Computed values

According to HSE06 on r²SCAN geometries, an O atom (bonded to 1 In, 1 Ga and 1 Zn at 1.92 to 2.16 Å) in amorphous In-Ga-Zn oxide (In:Ga:Zn = 1:2:1) (defect-free, quenched sample 1) (remark: such values missed their lab check; a learned potential made the glass) has a quadrupole coupling C_Q of ¹⁷O of 5.43 MHz.

According to r²SCAN, an O atom (bonded to 3 In; to 4 In without the defect; 2.74 Å from the defect) at an O vacancy (charge +2; the missing O was bonded to 3 In; nearest metals In at 2.5 Å, In at 2.7 Å, In at 2.8 Å, In at 2.9 Å and In at 3.6 Å) in In2O3 (amorphous) (remark: such values missed their lab check; a learned potential made the glass) has a quadrupole coupling C_Q of ¹⁷O of 5.16 MHz and a field-gradient asymmetry η of 0.64.

According to HSE06 on r²SCAN geometries, an O atom (bonded to 1 In and 3 Zn; 3.04 Å from the defect) at interstitial H (charge -1; as H on metal; nearest metals Zn at 1.7 Å, In at 2.1 Å, Zn at 2.9 Å, In at 2.9 Å and Ga at 3.3 Å) in amorphous InGaZnO4 with a low mass density of 4.75 g cm⁻³ (remark: such values missed their lab check; a learned potential made the glass; usually not the lowest form at this charge) has a quadrupole coupling C_Q of ¹⁷O of 3.90 MHz.

According to HSE06 on r²SCAN geometries, an O atom (bonded to 4 In; to 5 In without the defect; 2.78 Å from the defect) at an O vacancy (charge +2; the missing O was bonded to 3 In; nearest metals In at 2.3 Å, In at 2.4 Å, In at 2.5 Å, In at 2.8 Å and Ga at 3.7 Å) in amorphous In-Ga-O with In:Ga = 3:1 (remark: such values missed their lab check; a learned potential made the glass; the sign means little, as η is near 1) has a quadrupole coupling C_Q of ¹⁷O of -3.17 MHz.

According to HSE06 on r²SCAN geometries, an O atom (bonded to 3 In and 1 Zn; 3.13 Å from the defect) at an O vacancy holding one H (charge -1; as H on metal; the missing O was bonded to 1 In and 2 Ga; nearest metals Ga at 1.5 Å, Ga at 1.7 Å, In at 2.7 Å, Zn at 3.1 Å and In at 3.5 Å) in a-In–Ga–Zn–O with cation ratio In:Ga:Zn = 1:3:2 (remark: such values missed their lab check; a learned potential made the glass; metals trap two of the electrons, and in HSE06 such forms are almost never as stable as charge +1) has a quadrupole coupling C_Q of ¹⁷O of -2.03 MHz.

At the LAK on r²SCAN geometries level, an O atom (bonded to 3 In at 2.10 to 2.15 Å) (the lower in coupling of 2 such) in a-In–Ga–Zn–O with cation ratio In:Ga:Zn = 10:1:1 (pristine structure from quench run 2) (remark: such values missed their lab check; a learned potential made the glass) shows a quadrupole coupling C_Q of ¹⁷O of 1.94 MHz.

According to HSE06 on r²SCAN geometries, an O atom (bonded to 3 Ga; 3.20 Å from the defect) at an O vacancy (charge 0; the missing O was bonded to 2 Ga; nearest metals Ga at 1.3 Å, Ga at 1.6 Å, Ga at 3.0 Å, Ga at 3.5 Å and Ga at 3.7 Å) in Ga2O3 (amorphous) (remark: such values missed their lab check; a learned potential made the glass; includes a lasting rearrangement of the glass) has a quadrupole coupling C_Q of ¹⁷O of 5.68 MHz.

According to r²SCAN, an O atom (bonded to 2 Ga and 1 Zn; 2.44 Å from the defect) at interstitial H (charge -1; as H on metal; nearest metals Ga at 1.7 Å, Zn at 1.8 Å, Ga at 2.2 Å, Ga at 2.6 Å and In at 3.5 Å) in a-In–Ga–Zn–O with cation ratio In:Ga:Zn = 1:3:6 (remark: such values missed their lab check; a learned potential made the glass; usually not the lowest form at this charge; the sign means little, as η is near 1) has a quadrupole coupling C_Q of ¹⁷O of 4.39 MHz and a field-gradient asymmetry η of 0.94.